Calculated properties

Task: estimate the DFT-HSE06 result for Hg3MgS2Se4Zn2 (P1).
Answer: harmonic average of the effective mass of holes over crystal directions 0.273 m₀ and excess enthalpy over a mechanical mixture of Imm2 Mg2ZnSSe2 and Imm2 Hg2ZnSSe2 1.843 meV atom⁻¹

Q: What does r²SCAN+rVV10 give for CaAl2S4 (R-3m)?
A: The harmonic average of the effective mass of holes over crystal directions is 0.832 m₀.

Task: estimate the DFT (LDA) result for C5PbSi4 (I-4).
Answer: harmonic average of the effective mass of holes over crystal directions 0.499 m₀

Q: What does r²SCAN-L give for Mg5SSe4 (R3m)?
A: The harmonic average of the effective mass of holes over crystal directions is 0.744 m₀.

Q: What does HLE17 give for CF2Sc2 (P-3m1) (remark: doubtful)?
A: The harmonic average of the effective mass of holes over crystal directions is 1.341 m₀.

Task: estimate the mBJ result for AgCaClSe (R-3m).
Answer: harmonic average of the effective mass of holes over crystal directions 1.106 m₀

Task: estimate the GFN1-xTB (tight binding) result for Ge3Si (P-4m2) (remark: doubtful: the gap is so narrow that the bands may be inverted).
Answer: harmonic average of the effective mass of holes over crystal directions 0.070 m₀

Q: What does DFT-r2SCAN give for LiLuS2 (P-3m1)?
A: The harmonic average of the effective mass of holes over crystal directions is 0.516 m₀.

Q: What does vdW-DF give for RbScSe2 (R-3m)?
A: The harmonic average of the effective mass of holes over crystal directions is 0.431 m₀, the G_H is 25.16 GPa, the Young's modulus (Voigt–Reuss–Hill average) is 62.36 GPa, the c11 is 74.71 GPa and the c12 is 21.57 GPa.

Q: What does MVS give for Na2SbInTe4 (P2/m)?
A: The harmonic average of the effective mass of holes over crystal directions is 0.523 m₀.

Task: estimate the DFT-r2SCAN result for Al4InP5 (Imm2).
Answer: harmonic average of the effective mass of holes over crystal directions 0.467 m₀

Q: What does DFT-HSE06 give for Cl4I2Na2Te (I4/m) (remark: doubtful)?
A: The harmonic average of the effective mass of holes over crystal directions is 0.199 m₀.